Computed values

Calculations on ZnIn2Se4 (space group No. 227) with r2SCAN+rVV10 yield a magnetization M of 0.00 μB/atom.
With r2SCAN+rVV10, we obtain for Th5SiSb3 (space group P63/mcm) a magnetization M of 0.00 μB/atom.
With r²SCAN, we obtain for KLi2BN2 (space group No. 139) a magnetization M of 0.00 μB/atom.
Calculations on RbAg5Se3 (space group No. 125) with r2SCAN+rVV10 yield a magnetization M of 0.00 μB/atom.
Calculations on LaRh3C (space group No. 221) with r²SCAN yield a magnetization M of 0.00 μB/atom.
Calculations on InMoS2 (space group No. 187) with vdW-DF3-opt2 yield a magnetization M of 0.00 μB/atom.
With HSE06, we obtain for Rb2CuTaS4 (space group No. 70) a magnetization M of 0.00 μB/atom.
Calculations on Tl2PbZr2S4 (space group No. 164) with r2SCAN+rVV10 yield a magnetization M of 0.00 μB/atom.
Calculations on Tm2Ir3Al (space group No. 194) with r²SCAN (remark: 4f moments left out) yield a magnetization M of 0.00 μB/atom.
Calculations on PSeCl9 (space group No. 46) with r2SCAN+D4 yield a magnetization M of 0.00 μB/atom.
Calculations on K2SrCu (space group No. 63) with r²SCAN yield a magnetization M of 0.00 μB/atom.
With r²SCAN, we obtain for Ti2SnO6 (space group No. 12) a magnetization M of 0.00 μB/atom.
Calculations on CsMgInSb2 (space group No. 119) with r2SCAN+rVV10 yield a magnetization M of 0.00 μB/atom.
Calculations on NbVB4 (space group No. 191) with r²SCAN yield a magnetization M of 0.00 μB/atom.
With optB86b-vdW, we obtain for ordered ScTe0.5Se0.5 (space group No. 187) a magnetization M of 0.00 μB/atom.
Calculations on Pb2(BO3)I (space group No. 150) with r²SCAN yield a magnetization M of 0.00 μB/atom.